Computed values

crystal; symmetry; theory; result
Mg2Au9Zn; P4/mmm, no. 123; r2SCAN; "shortest Au–Au distance 2.87 Å; shortest Au–Zn bond length 2.87 Å; shortest Mg–Au bond length 2.89 Å"
Sr2Rh4Sn3; Cmce; r2SCAN; "shortest Rh–Sn bond length 2.63 Å; shortest Sr–Rh bond length 2.98 Å"
Ra2CaWO6; Fm-3m, no. 225; r2SCAN; "shortest W–O bond length 1.93 Å; shortest Ca–O bond length 2.32 Å; shortest Ra–O bond length 3.01 Å"
Mn2TiS4; C2/m; r2SCAN; "shortest Ti–S bond length 2.40 Å; shortest Mn–S bond length 2.42 Å"
burpalite (Na2CaZrSi2O7F2); -; r2SCAN; "shortest Si–O bond length 1.59 Å; shortest Zr–O bond length 2.07 Å; shortest Zr–F bond length 2.10 Å; shortest Ca–F bond length 2.17 Å; shortest Na–F bond length 2.20 Å"
YCrPt6; P4/mmm, no. 123; r2SCAN; "shortest Cr–Pt bond length 2.76 Å; shortest Pt–Pt distance 2.76 Å; shortest Y–Pt bond length 2.82 Å"
Cd(IO3)F; P212121, no. 19; r2SCAN; "shortest I–O bond length 1.82 Å; shortest Cd–F bond length 2.27 Å"
Li4CuPu3S8; R-3m, no. 166; r2SCAN; "shortest Cu–S bond length 2.63 Å; shortest Li–S bond length 2.67 Å; shortest Pu–S bond length 2.71 Å"
ScGeSe3; Cmc21; r2SCAN+rVV10; "shortest Ge–Se bond length 2.47 Å; shortest Sc–Se bond length 2.66 Å"
CuAuGa2Se4; I-4, no. 82; r2SCAN; "shortest Cu–Se bond length 2.42 Å; shortest Ga–Se bond length 2.43 Å; shortest Au–Se bond length 2.59 Å"
Y4Co3Ge8; Pmm2; r2SCAN; "shortest Co–Ge bond length 2.24 Å; shortest Ge–Ge distance 2.53 Å; shortest Y–Ge bond length 2.99 Å"
Hf3CuN; Cmcm, no. 63; r2SCAN; "shortest Hf–N bond length 2.24 Å; shortest Hf–Cu bond length 2.70 Å"
LaPd6Cu6; Immm; r2SCAN; "shortest Cu–Cu distance 2.49 Å; shortest Pd–Cu bond length 2.58 Å; shortest La–Pd bond length 2.97 Å"
Hf3Ni2Au3; P-62m; r2SCAN; "shortest Hf–Ni bond length 2.66 Å; shortest Ni–Au bond length 2.67 Å"
Cd2Al2Se5; P21; r2SCAN+rVV10; "shortest Al–Se bond length 2.37 Å; shortest Cd–Se bond length 2.60 Å"
RbScGeTe3; P21/m, no. 11; r2SCAN+rVV10; "shortest Ge–Te bond length 2.66 Å; shortest Sc–Te bond length 2.89 Å; shortest Rb–Te bond length 3.61 Å"
NaMo6Cl13; P-1; r2SCAN+U+rVV10; "shortest Mo–Cl bond length 2.41 Å; shortest Na–Cl bond length 2.66 Å"
Al8BC5; R-3m, no. 166; r2SCAN; "shortest Al–C bond length 1.92 Å; shortest Al–B bond length 2.22 Å"
Pd8Sn2S; Immm, no. 71; r2SCAN; "shortest Pd–S bond length 2.30 Å; shortest Pd–Pd distance 2.76 Å; shortest Pd–Sn bond length 2.76 Å"
La3MgSn12; P4/mmm, no. 123; r2SCAN; "shortest Mg–Sn bond length 3.24 Å; shortest Sn–Sn distance 3.24 Å; shortest La–Sn bond length 3.35 Å"
KTbSnCl6; P-31c, no. 163; r2SCAN+rVV10; "shortest Tb–Cl bond length 2.65 Å; shortest Sn–Cl bond length 2.83 Å; shortest K–Cl bond length 3.10 Å"
Y2NiPt; Pmn21, no. 31; r2SCAN; "shortest Ni–Pt bond length 2.67 Å; shortest Y–Ni bond length 2.92 Å; shortest Y–Pt bond length 2.93 Å"
Eu4Re6O19; I23; r2SCAN; "shortest Re–O bond length 1.95 Å; shortest Eu–O bond length 2.36 Å"
V2Ni9Sn; P4/mmm, no. 123; r2SCAN; "shortest V–Ni bond length 2.44 Å; shortest Ni–Ni distance 2.47 Å; shortest Ni–Sn bond length 2.53 Å"
C18H17BrN2O2; P21, no. 4; r2SCAN+rVV10; "shortest H–O bond length 0.98 Å; shortest H–N bond length 1.02 Å; shortest C–H bond length 1.08 Å; shortest C–O bond length 1.24 Å; shortest C–N bond length 1.33 Å; shortest C–C distance 1.38 Å"
YbSiF7; P21, no. 4; r2SCAN; "shortest Si–F bond length 1.68 Å; shortest Yb–F bond length 2.12 Å"
Heusler Fe2TiSi; -; r2SCAN; "shortest Fe–Si bond length 2.44 Å; shortest Fe–Ti bond length 2.44 Å"
La2Ni2Zn15; R-3m, no. 166; r2SCAN; "shortest Zn–Zn distance 2.48 Å; shortest Ni–Ni distance 2.66 Å; shortest La–Ni bond length 3.06 Å"
Hf3Zr3AlSb2; P-62m; r2SCAN; "shortest Hf–Al bond length 2.70 Å; shortest Hf–Sb bond length 2.92 Å; shortest Zr–Al bond length 3.02 Å"
V2Se; C2/m, no. 12; r2SCAN; "shortest V–Se bond length 2.49 Å; shortest V–V distance 2.61 Å"
Ca(OH)F; Pmn21, no. 31; r2SCAN; "shortest O–H bond length 0.97 Å; shortest H–F bond length 1.87 Å; shortest Ca–F bond length 2.32 Å"
Na2Mg2(SO4)3; C2/c, no. 15; r2SCAN; "shortest S–O bond length 1.46 Å; shortest Mg–O bond length 1.99 Å; shortest Na–O bond length 2.40 Å"